Simulation summary

| Compound | Symmetry | Case | Theory | Volume [Å³/atom] |
|---|---|---|---|---|
| Li2CuSb | F-43m | - | LDA | 14.7 |
| AgNiPt8 | P2/m, monoclinic | - | PBEsol | 14.8 |
| CuAg2Co | P4/mmm, tetragonal | - | HSE06 | 15.2 |
| BaMgAsF | P4/nmm | - | PET-OMAD-S+D3(BJ) (machine-learned potential) | 21.7 |
| Au3Ni | P4/mmm, tetragonal | - | AM05 | 15.5 |
| Cu3AsSe4 | P-43m, cubic | pressurized to 1 GPa | r2SCAN | 21.1 |
| SnGe7 | Pmm2 | - | optB88-vdW | 26.0 |
| CrVNb4C2N4 | Cm, monoclinic | - | r2SCAN+SOC | 10.2 |
| ordered Sr0.5Ca0.5O | R-3m, rhombohedral | -4.5% equibiaxial strain in (11-20) | r2SCAN | 14.6 |
| Na2SrMgBi2 | P-4m2 | - | MS-B86bl | 35.4 |
| In2Ag6Ca3Sr | Pm, monoclinic | - | PBEsol | 23.8 |
| TaFeF6 | Fm-3m, cubic | - | PBEsol | 16.2 |